First-principles data

Within r2SCAN with the gap of G₀W₀@r2SCAN, with independent particles, Au1 Pt2 Sb2 Sc3 Sn1 in P3m1, no. 156 (gap: G0W0, wavelength: 365, period: 100, width: 30, height: 150) is found to have a real part of the film's complex refractive index at 365 nm of 2.99 and an imaginary refractive index k of the film at 365 nm of 2.41.

LiNi2O4 in P4332 (gap: own, wavelength: 365, period: 100, width: 30, height: 150) was studied in r2SCAN+U, with independent particles, where its real part of the film's complex refractive index at 365 nm equals 2.82 and its imaginary refractive index k of the film at 365 nm equals 1.88.